According to DFT-PBEsol, CdHg₂Zn₂Se₅ (I4̄m2) has a lowest zone-center optical phonon frequency (negative if imaginary) of 22.35 1/cm.
At the DFT-PBEsol level, In₄AlGaP₄Sb₂ (P1) shows a lowest zone-center optical phonon frequency (negative if imaginary) of 44.07 1/cm.
At the GFN1-xTB (tight binding) level, omega-phase titanium (+2.4% strain along [11̄00], no Poisson relaxation) shows a lowest zone-center optical phonon frequency (negative if imaginary) of -35.69 1/cm.
According to vdW-DF3-opt1, InSb (indium antimonide) (P4/nmm) has a lowest zone-center optical phonon frequency (negative if imaginary) of 50.10 1/cm.
At the PET-OMat-S+D3(BJ) (machine-learned potential) level, RbLiSnCl₆ (P312) ((0001)-plane biaxial strain: -1.6%) shows a lowest zone-center optical phonon frequency (negative if imaginary) of 51.29 1/cm.
According to DFT-PBEsol, TaNb2 (Cmcm) has a lowest zone-center optical phonon frequency (negative if imaginary) of 96.75 1/cm.
According to SOGGA, Hf₃ZrCN₃ (Pm3̄m) has a lowest zone-center optical phonon frequency (negative if imaginary) of 154.9 1/cm.
At the MACE-MPA-0+D3(BJ) (machine-learned potential) level, Hg2Ga2O5 (R3m) shows a lowest zone-center optical phonon frequency (negative if imaginary) of 25.88 1/cm.
According to CHGNet 0.3.0 (machine-learned potential), BiFeO₃ (bismuth ferrite) (Pm) (remark: not the ground state) has a lowest zone-center optical phonon frequency (negative if imaginary) of 66.83 1/cm.
According to DFT-r2SCAN, K₃Sc₃Se₂STe₃ (Cm) has a lowest zone-center optical phonon frequency (negative if imaginary) of 85.76 1/cm, an average high-frequency dielectric constant of 6.603 and a directionally averaged long-wavelength refractive index of 2.570.
At the DFT-PBEsol level, LaZn2Al2 (I4/mmm) shows a lowest zone-center optical phonon frequency (negative if imaginary) of 92.14 1/cm.
According to DFT-r2SCAN, Hf₃GeO₈ (I4̄2m) has a lowest zone-center optical phonon frequency (negative if imaginary) of 89.36 1/cm, a Tr(κL)/3 at 300 K of 3.665 W/m-K, an in-plane (⊥ c) lattice thermal conductivity at 300 K of 3.915 W/m-K, a c-axis lattice thermal conductivity at 300 K of 3.165 W/m-K and a mean phonon thermal conductivity κph at 300 K, excluding phonon-isotope scattering of 3.674 W/m-K.
At the DFT-PBEsol level, NaLi₃Sr₂Se₄ (Cm) shows a lowest zone-center optical phonon frequency (negative if imaginary) of 71.04 1/cm, an average high-frequency dielectric constant of 4.791 and a directionally averaged long-wavelength refractive index of 2.189.
According to PET-OMAD-S (machine-learned potential), In₅N₂PAs₂ (R3m) has a lowest zone-center optical phonon frequency (negative if imaginary) of 30.94 1/cm.
At the PET-OMat-S+D3(BJ) (machine-learned potential) level, KMg₃ZnPAs₂ (Pmm2) shows a lowest zone-center optical phonon frequency (negative if imaginary) of 40.04 1/cm.
According to DFT-PBEsol, Ba₂ZrPtO₆ (Fm3̄m) has a lowest zone-center optical phonon frequency (negative if imaginary) of 113.7 1/cm, an average high-frequency dielectric constant of 6.010, a Tr(κL)/3 at 300 K of 7.977 W/m-K, a mean phonon thermal conductivity κph at 300 K, excluding phonon-isotope scattering of 8.035 W/m-K, a directionally averaged long-wavelength refractive index of 2.451 and a refractive index difference ne − no of 0.000.
At the PET-OMat-S (machine-learned potential) level, Ta2CrMn2Co (C2/m) shows a lowest zone-center optical phonon frequency (negative if imaginary) of 120.4 1/cm.
According to DFT-r2SCAN, Cd4ZnSeTe4 (R3m) has a lowest zone-center optical phonon frequency (negative if imaginary) of 21.91 1/cm, a Tr(κL)/3 at 300 K of 4.270 W/m-K, an in-plane (⊥ c) lattice thermal conductivity at 300 K of 4.401 W/m-K and a mean phonon thermal conductivity κph at 300 K, excluding phonon-isotope scattering of 4.338 W/m-K.
According to DFT-r2SCAN, SnC (tin carbide) (P3m1) has a lowest zone-center optical phonon frequency (negative if imaginary) of 37.81 1/cm.
According to DFT-PBEsol, Na2ZrO3 (Cmmm) (remark: doubtful: two programs disagree under PBEsol) has a lowest zone-center optical phonon frequency (negative if imaginary) of -47.53 1/cm.
At the r2SCAN+D3(BJ) level, VWS3Se (P3m1) shows a lowest zone-center optical phonon frequency (negative if imaginary) of 26.92 1/cm.
At the DFT-PBEsol level, ScRuCo₂C (P4/mmm) ((001)-plane biaxial strain: +2%) shows a lowest zone-center optical phonon frequency (negative if imaginary) of 153.2 1/cm.
According to DFT-r2SCAN, Lu2OSeF2 (R-3m) has a lowest zone-center optical phonon frequency (negative if imaginary) of 53.80 1/cm.
At the DFT-HSE06 level, SnCGeSi₅ (Pmm2) (+2.25% [001]/[010] shear strain) shows a lowest zone-center optical phonon frequency (negative if imaginary) of 73.00 1/cm.